{"compound": "H-covered Ge(111)", "system": "neutral Te atom on Ge's site, 1.25 nm² supercell", "method": "HSE06-D3(BJ)//r²SCAN+rVV10", "remark": "r2SCAN+rVV10 missed its lab check; its electronic state is in doubt", "energy of the substituent in layer 4 relative to layer 8 (negative if favourable) [eV]": 0.04}